First-principles data

compound & space group & case & observed & theory & remark & formation energy per atom [eV/atom] \\
\hline
Mg6SeSTe4 & Cm & - & - & GGA-PBEsol & - & -0.96 \\
α-quartz SiO$_2$ & P3$_1$21 & - & formation enthalpy -910.7 kJ/mol (alpha quartz, single crystal, 298.15 K) & optB88-vdW & doubtful: it includes the strain energy of another functional's geometry & -2.79 \\
ordered Ga$_{0.4}$Al$_{0.6}$Sb$_{0.8}$As$_{0.2}$ & R3m & - & - & PBEsol+D3(BJ) & doubtful: it includes the strain energy of another functional's geometry & -0.08 \\
Si7C6Ge & Cm & - & - & r2SCAN meta-GGA & - & -0.11 \\
LiTiO2 & I41/amd & - & - & r²SCAN+rVV10 & doubtful: it includes the strain energy of another functional's geometry & -2.95 \\
Ga$_6$AsP$_2$Sb$_3$ & P31m & - & - & GGA-PBE & - & -0.21 \\
Ga4AlAsP2Sb2 & Cm & - & - & GGA-PBE & - & -0.28 \\
BiSbSe$_3$ & R3m & 2D slab, 1-layer & - & r²SCAN+D3(BJ) & - & -0.30 \\
PtCu$_2$Al$_2$ & C2/m & - & - & PET-OMat-S (machine-learned potential) & - & -0.51 \\
orthorhombic AgInS$_2$ & - & - & - & PW91 & doubtful: it includes the strain energy of another functional's geometry & -0.44 \\
Sr$_2$MgIn$_3$Ag$_2$ & I4mm & - & - & GGA-PBE & doubtful: it includes the strain energy of another functional's geometry & -0.17 \\
1T-TaS$_2$ & - & 2D slab, 1-layer & - & r²SCAN+D3(BJ) & - & -1.15 \\